Crystal, System, Theory, Remark, Result
(2×1) Si(001) with H termination everywhere else, "band of the symmetric B-H stretch of BH2 bonded to Ge and Si (one mode per cell) at the reacting site after the step BH3(g) → BH2* + H* (at the two atoms of one dimer (bare Si and bare Ge)), 2.4 nm² cell", rev-vdW-DF2, not checked against measurements; the product may have lower forms, IR intensity per cell with the field normal to the surface 17 km/mol
α-cristobalite SiO2(101) with 4.9 single silanols per nm², "band of the symmetric N-C stretch of CH3 bonded to N (mixed with the rock of CH3 bonded to N; 2 modes per cell) at the reacting site after the step O-H* + HfCp(NMe2)3 → O-Hf(C5H5)(NMe2)2* + HNMe2, 1.6 nm² cell", GGA-PBEsol, "not checked against measurements; the product may have lower forms; rough, from few k-points", IR intensity per cell summed over both in-plane directions 95 km/mol